DFT results

SiH(NMe2)3 adsorbed on α-cristobalite SiO2(101) with 2.4 OSiMe3 and 2.4 OH per nm², adsorbed without dissociation, 0.61/nm²; r2SCAN+rVV10 (remark: distant slab atoms move, so it may depend on the cell's size; one of several forms of this termination); length of the shortest O-H···N H-bond, measured from the surface H atom to the acceptor 1.69 Å; maximum change in Si–N bond length upon adsorption 0.047 Å; maximum change in C–N bond length upon adsorption 0.025 Å; maximum change in C–H bond length upon adsorption -0.010 Å